DFT results

crystal	case	theory	remark	binding energy (positive if bound) relative to 2 separate atoms of interstitial H 3.9 Å into the amorphous SiO2 (Fermi level at the CBM of GaN) [eV]
O vacancy with 2 H atoms added near the interface between SiO2 and the polar faces of GaN	2.5 Å inside the a-SiO2 layer, measured from interface 1 with the Ga-face (0001) of GaN	HSE06	one site in one model; not checked against measurements	1.15